{"compound": "Sc2GaB2", "space_group": "Pmmm", "method": "r²SCAN", "remark": "the magnetic order is undecided", "maximum on-site magnetic moment [Bohr magnetons]": 0.14, "spontaneous magnetization [T]": 0.00, "abs((N_↑ − N_↓)/(N_↑ + N_↓)) at EF [%]": 1, "energy advantage of parallel spin alignment over the best alternative arrangement [meV per magnetic atom]": 1}
{"compound": "CaGe2Bi2", "space_group": "P21/m", "method": "r²SCAN", "atomic volume [A^3/atom]": 28.6}
{"compound": "CaSe", "space_group": "P63/mmc", "lab value": "CaSe (B1, Fm-3m): formation enthalpy = -368.2 kJ/mol, or -1.908 eV/atom (298.15 K); CaSe (Fm-3m): cohesive energy = 776 kJ/mol, or 4.02 eV per atom (heats of formation)", "method": "the RPA on formation and cohesion (on r²SCAN's orbitals)", "compound formation energy from RPA total energies [eV/atom]": -2.22, "RPA cohesive energy [eV/atom]": 4.19}
{"compound": "Ni3Ca6LiO12", "space_group": "C2, No. 5", "method": "r²SCAN", "density [g/cm³]": 4.06, "decomposition energy (negative if stable) [meV/atom]": 72, "cohesive energy of the solid [eV/atom]": 5.09}
{"compound": "HfY3SrN5", "space_group": "R3m, No. 160", "method": "r²SCAN", "atomic volume [A^3/atom]": 14.6}
{"compound": "MgSc2S4 (magnesium scandium sulfide)", "space_group": "Cmc21, No. 36", "method": "r²SCAN", "density [g/cm³]": 2.99, "decomposition energy (negative if stable) [meV/atom]": 70, "cohesive energy of the solid [eV/atom]": 5.08}
{"compound": "IrNiO4", "space_group": "Cmmm, No. 65", "method": "r²SCAN+U", "modulus of rigidity (G) [GPa]": 87, "modulus of elasticity [GPa]": 226}
{"compound": "KSbO3-type Mn3Bi3O11", "method": "r²SCAN+U", "maximum on-site magnetic moment [Bohr magnetons]": 2.61, "spontaneous magnetization [T]": 0.49, "energy advantage of parallel spin alignment over the best alternative arrangement [meV per magnetic atom]": 44}
{"compound": "Y2La3Si5", "space_group": "Amm2, No. 38", "method": "r²SCAN", "heat of formation [eV/atom]": -0.84}
{"compound": "SnBiBa3O4", "space_group": "P4/nmm, No. 129", "method": "r²SCAN", "atomic volume [A^3/atom]": 22.8}
{"compound": "Fe6TaHf", "space_group": "P-6m2, No. 187", "method": "r²SCAN", "heat of formation [eV/atom]": -0.06}
{"compound": "OsTc5Re3Ge", "space_group": "Pm, No. 6", "method": "r²SCAN", "computed band gap Eg [eV]": 0.00}